Within DFT-r2SCAN, an In atom (with a share of the trapped electrons; neighbours O at 2.08, 2.13 and 2.18 Å; nearest metal In at 2.92 Å; 1.67 Å from the defect) at an O vacancy (charge 0; the missing O was bonded to 4 In; nearest metals In at 1.7 Å, In at 2.1 Å, In at 2.1 Å, In at 2.3 Å and Ga at 3.3 Å) in amorphous 3:2:1 indium-gallium-zinc oxide (remark: a learned potential made the glass) is found to have a n$_s$(defect) − n$_s$(no defect) within the same atom's sphere of 0.16.

Within DFT-r2SCAN, a Zn atom (with a share of the trapped electrons; neighbours O at 1.97, 2.00 and 2.03 Å; nearest metal Ga at 2.37 Å; 2.61 Å from the defect) at interstitial H (charge -1; as a hydroxyl; nearest metals Zn at 2.4 Å, Zn at 2.5 Å, Zn at 2.6 Å, Zn at 2.6 Å and Ga at 3.2 Å) in amorphous Ga-Zn oxide (Ga:Zn = 1:2) (remark: a learned potential made the glass; metals trap two of the electrons, and in HSE06 such forms are almost never as stable as charge +1; includes a lasting rearrangement of the glass) is found to have a n$_s$(defect) − n$_s$(no defect) within the same atom's sphere of 0.08.

An In atom (with a share of the trapped electrons; neighbours O at 2.06, 2.12, 2.18 and 2.38 Å; nearest metal In at 2.71 Å; 3.91 Å from the defect) at interstitial H (charge -1; as a hydroxyl; nearest metals In at 2.4 Å, Ga at 2.6 Å, In at 2.6 Å, In at 2.7 Å and In at 2.8 Å) in amorphous indium-gallium oxide (3:1 In:Ga) was studied in DFT-r2SCAN (remark: a learned potential made the glass; it may ionize in a larger cell; metals trap two of the electrons, and in HSE06 such forms are almost never as stable as charge +1), where its n$_s$(defect) − n$_s$(no defect) within the same atom's sphere equals 0.14.

A Ga atom (with a share of the trapped electrons; neighbours O at 1.90, 1.91, 1.94 and 2.24 Å; nearest metal Ga at 2.76 Å; 1.72 Å from the defect) at an O vacancy with one H 2.4 Å away (charge -1; as H on metal; the missing O was bonded to 3 Ga; the metals nearest to the vacant site are Ga at 1.5 Å, Ga at 1.7 Å, Ga at 2.1 Å, Ga at 3.1 Å and Zn at 3.4 Å) in amorphous gallium-zinc oxide (5:1 Ga:Zn) was studied in DFT-r2SCAN (remark: a learned potential made the glass; metals trap two of the electrons), where its n$_s$(defect) − n$_s$(no defect) within the same atom's sphere equals 0.07.

Within DFT-r2SCAN, an In atom (with a share of the trapped electrons; neighbours O at 2.13, 2.24, 2.25, 2.26 and 2.31 Å; nearest metal In at 2.89 Å; 2.47 Å from the defect) at an O vacancy holding one H (charge -1; as H on metal; the missing O was bonded to 4 In; nearest metals In at 2.1 Å, In at 2.1 Å, In at 2.5 Å, In at 2.6 Å and In at 2.8 Å) in amorphous 3:1:1 indium-gallium-zinc oxide (remark: a learned potential made the glass; it may ionize in a larger cell; metals trap two of the electrons, and in HSE06 such forms are almost never as stable as charge +1) is found to have a n$_s$(defect) − n$_s$(no defect) within the same atom's sphere of 0.07.

Within DFT-r2SCAN, a Ga atom (with a share of the trapped electrons; neighbours O at 1.86, 1.92 and 1.96 Å; nearest metal Zn at 2.44 Å; 3.38 Å from the defect) at interstitial H (charge -1; as a hydroxyl; nearest metals Zn at 2.2 Å, Zn at 2.3 Å, Ga at 2.4 Å, Ga at 2.5 Å and Zn at 2.6 Å) in amorphous Ga-Zn oxide (Ga:Zn = 1:1) (remark: a learned potential made the glass; metals trap two of the electrons; includes a lasting rearrangement of the glass) is found to have a n$_s$(defect) − n$_s$(no defect) within the same atom's sphere of 0.11.

A Zn atom (with a share of the trapped electrons; neighbours O at 2.01, 2.02 and 2.03 Å; nearest metal Zn at 2.59 Å; 4.01 Å from the defect) at interstitial H (charge -1; as a hydroxyl; nearest metals Zn at 2.3 Å, Zn at 2.5 Å, Zn at 2.5 Å, Zn at 2.6 Å and Ga at 2.9 Å) in amorphous 1:1:4 indium-gallium-zinc oxide was studied in DFT-r2SCAN (remark: a learned potential made the glass; it may ionize in a larger cell; metals trap two of the electrons, and in HSE06 such forms are almost never as stable as charge +1; includes a lasting rearrangement of the glass), where its n$_s$(defect) − n$_s$(no defect) within the same atom's sphere equals 0.08.

An In atom (with a share of the trapped electrons; neighbours O at 2.06, 2.15, 2.30 and 2.40 Å; H at 1.75 Å; nearest metal Ga at 3.24 Å; 1.75 Å from the defect) at an O vacancy with one H 2.7 Å away (charge -1; as H on metal; the missing O was bonded to 3 In; the metals nearest to the vacant site are Ga at 1.6 Å, In at 2.1 Å, In at 2.1 Å, In at 2.2 Å and In at 3.9 Å) in amorphous 10:1:1 indium-gallium-zinc oxide was studied in DFT-r2SCAN (remark: a learned potential made the glass; it may ionize in a larger cell; metals trap two of the electrons, and in HSE06 such forms are almost never as stable as charge +1), where its n$_s$(defect) − n$_s$(no defect) within the same atom's sphere equals 0.11.

A Zn atom (with a share of the trapped electrons; neighbours O at 1.97, 2.04 and 2.10 Å; nearest metal Zn at 2.58 Å; 1.64 Å from the defect) at an O vacancy with one H 2.2 Å away (charge -1; as H on metal; the missing O was bonded to 4 Zn; the metals nearest to the vacant site are Zn at 1.6 Å, Zn at 1.6 Å, Zn at 1.9 Å, Zn at 2.3 Å and Zn at 3.4 Å) in amorphous In-Zn oxide (In:Zn = 1:5) was studied in DFT-r2SCAN (remark: a learned potential made the glass; it may ionize in a larger cell; metals trap two of the electrons, and in HSE06 such forms are almost never as stable as charge +1), where its n$_s$(defect) − n$_s$(no defect) within the same atom's sphere equals 0.06.

A Ga atom (with a share of the trapped electrons; neighbours O at 1.88, 1.94, 1.96 and 2.03 Å; nearest metal Ga at 2.57 Å; 4.29 Å from the defect) at interstitial H (charge -1; as a hydroxyl; nearest metals Ga at 2.4 Å, In at 2.4 Å, Ga at 2.5 Å, Zn at 2.6 Å and Ga at 2.7 Å) in amorphous 1:4:1 indium-gallium-zinc oxide was studied in DFT-r2SCAN (remark: a learned potential made the glass; metals trap two of the electrons, and in HSE06 such forms are almost never as stable as charge +1), where its n$_s$(defect) − n$_s$(no defect) within the same atom's sphere equals 0.05.

An In atom (with a share of the trapped electrons; neighbours O at 2.09, 2.11, 2.16 and 2.19 Å; nearest metal Zn at 2.98 Å; 2.12 Å from the defect) at an O vacancy (charge 0; the missing O was bonded to 3 In and 1 Zn; nearest metals In at 2.1 Å, Zn at 2.1 Å, In at 2.1 Å, In at 2.4 Å and In at 3.8 Å) in amorphous indium-zinc oxide (5:1 In:Zn) was studied in DFT-r2SCAN (remark: a learned potential made the glass; it may ionize in a larger cell), where its n$_s$(defect) − n$_s$(no defect) within the same atom's sphere equals 0.07.

Within DFT-r2SCAN, a Ga atom (with a share of the trapped electrons; neighbours O at 1.83, 1.83 and 2.00 Å; nearest metal Ga at 2.42 Å; 1.48 Å from the defect) at an O vacancy with one H 3.6 Å away (charge -1; as H on metal; the missing O was bonded to 2 Ga and 1 Zn; the metals nearest to the vacant site are Ga at 1.5 Å, Ga at 1.6 Å, Zn at 2.1 Å, Ga at 3.2 Å and Ga at 3.2 Å) in amorphous Ga-Zn oxide (Ga:Zn = 2:1) (remark: a learned potential made the glass; metals trap two of the electrons; includes a lasting rearrangement of the glass) is found to have a n$_s$(defect) − n$_s$(no defect) within the same atom's sphere of 0.09.

An In atom (with a share of the trapped electrons; neighbours O at 2.04, 2.17, 2.22 and 2.44 Å; nearest metal Ga at 2.79 Å; 1.78 Å from the defect) at an O vacancy with one H 4.3 Å away (charge -1; as H on metal; the missing O was bonded to 1 In and 2 Ga; the metals nearest to the vacant site are Ga at 1.6 Å, Ga at 1.7 Å, In at 1.8 Å, Ga at 2.7 Å and Ga at 4.2 Å) in amorphous indium-gallium oxide (1:1 In:Ga) was studied in DFT-r2SCAN (remark: a learned potential made the glass; metals trap two of the electrons, and in HSE06 such forms are almost never as stable as charge +1), where its n$_s$(defect) − n$_s$(no defect) within the same atom's sphere equals 0.12.

An In atom (with a share of the trapped electrons; neighbours O at 2.17, 2.24, 2.27, 2.28 and 2.42 Å; nearest metal Zn at 2.87 Å; 4.22 Å from the defect) at interstitial H (charge -1; as a hydroxyl; nearest metals Zn at 2.3 Å, Zn at 2.4 Å, Ga at 2.7 Å, Zn at 2.9 Å and Ga at 3.0 Å) in amorphous In-Ga-Zn oxide (In:Ga:Zn = 2:1:3) was studied in DFT-r2SCAN (remark: a learned potential made the glass; it may ionize in a larger cell; metals trap two of the electrons, and in HSE06 such forms are almost never as stable as charge +1), where its n$_s$(defect) − n$_s$(no defect) within the same atom's sphere equals 0.11.

An In atom (with a share of the trapped electrons; neighbours O at 2.16, 2.17, 2.22 and 2.34 Å; nearest metal Zn at 2.80 Å; 1.85 Å from the defect) at an O vacancy holding one H (charge -1; as H on metal; the missing O was bonded to 2 In and 2 Zn; nearest metals In at 1.9 Å, Zn at 2.1 Å, Zn at 2.1 Å, In at 2.2 Å and Zn at 3.5 Å) in amorphous indium-zinc oxide (1:2 In:Zn) was studied in DFT-r2SCAN (remark: a learned potential made the glass; it may ionize in a larger cell; metals trap two of the electrons, and in HSE06 such forms are almost never as stable as charge +1), where its n$_s$(defect) − n$_s$(no defect) within the same atom's sphere equals 0.12.

An In atom (with a share of the trapped electrons; neighbours O at 2.13, 2.14, 2.17 and 2.19 Å; nearest metal In at 2.72 Å; 1.77 Å from the defect) at an O vacancy (charge 0; the missing O was bonded to 3 In; nearest metals In at 1.8 Å, In at 2.0 Å, In at 2.5 Å, Zn at 3.4 Å and Ga at 3.5 Å) in amorphous 2:3:1 indium-gallium-zinc oxide was studied in DFT-r2SCAN (remark: a learned potential made the glass), where its n$_s$(defect) − n$_s$(no defect) within the same atom's sphere equals 0.09.

An In atom (with a share of the trapped electrons; neighbours O at 2.11, 2.11 and 2.24 Å; nearest metal In at 2.91 Å; 3.6 Å from the defect) at an O vacancy holding one H (charge -1; as H on metal; the missing O was bonded to 1 In and 2 Ga; nearest metals Ga at 1.9 Å, Ga at 1.9 Å, Zn at 3.0 Å, Ga at 3.1 Å and Ga at 3.2 Å) in amorphous 1:2:1 indium-gallium-zinc oxide was studied in DFT-r2SCAN (remark: a learned potential made the glass; it may ionize in a larger cell; metals trap two of the electrons, and in HSE06 such forms are almost never as stable as charge +1; includes a lasting rearrangement of the glass), where its n$_s$(defect) − n$_s$(no defect) within the same atom's sphere equals 0.23.

A Ga atom (with a share of the trapped electrons; neighbours O at 1.88, 1.96, 2.02 and 2.06 Å; nearest metal Ga at 2.63 Å; 1.71 Å from the defect) at an O vacancy (charge 0; the missing O was bonded to 3 Ga; nearest metals Ga at 1.5 Å, Ga at 1.7 Å, Ga at 1.9 Å, Ga at 3.6 Å and Ga at 3.6 Å) in amorphous In-Ga oxide (In:Ga = 1:5) was studied in DFT-r2SCAN (remark: a learned potential made the glass), where its n$_s$(defect) − n$_s$(no defect) within the same atom's sphere equals 0.07.

An In atom (with a share of the trapped electrons; neighbours O at 2.07, 2.15, 2.31 and 2.58 Å; nearest metal In at 2.67 Å; 2.65 Å from the defect) at interstitial H (charge -1; as a hydroxyl; nearest metals In at 2.6 Å, Zn at 2.6 Å, In at 2.6 Å, In at 2.9 Å and Zn at 2.9 Å) in amorphous indium-zinc oxide (1:1 In:Zn) was studied in DFT-r2SCAN (remark: a learned potential made the glass; metals trap two of the electrons, and in HSE06 such forms are almost never as stable as charge +1; includes a lasting rearrangement of the glass), where its n$_s$(defect) − n$_s$(no defect) within the same atom's sphere equals 0.17.

A Ga atom (with a share of the trapped electrons; neighbours O at 1.82, 1.92 and 1.95 Å; nearest metal Ga at 2.33 Å; 3.89 Å from the defect) at interstitial H (charge -1; as a hydroxyl; nearest metals Ga at 2.5 Å, Ga at 2.5 Å, Ga at 2.8 Å, Ga at 2.9 Å and Ga at 3.1 Å) in amorphous Ga$_2$O$_3$ was studied in DFT-r2SCAN (remark: a learned potential made the glass; metals trap two of the electrons), where its n$_s$(defect) − n$_s$(no defect) within the same atom's sphere equals 0.13.

Within DFT-r2SCAN, a Zn atom (with a share of the trapped electrons; neighbours O at 1.88, 1.91 and 1.94 Å; nearest metal Zn at 2.80 Å; 2.42 Å from the defect) at an O vacancy (charge 0; the missing O was bonded to 2 In and 2 Zn; nearest metals Zn at 1.8 Å, In at 2.2 Å, In at 2.2 Å, Zn at 2.4 Å and Zn at 3.1 Å) in amorphous indium-zinc oxide (1:3 In:Zn) (remark: a learned potential made the glass; it may ionize in a larger cell) is found to have a n$_s$(defect) − n$_s$(no defect) within the same atom's sphere of 0.06.